DFT results

bismuth trifluoride (space group P6_3cm) by HSE06 with spin-orbit coupling -> excess of the least direct gap over the band gap with spin-orbit coupling in HSE06 0.06 eV, valley splitting of the valence edge in HSE06 0.000 meV
LiScB2C2 (space group P-3m1) by r²SCAN -> formation energy -0.51 eV per atom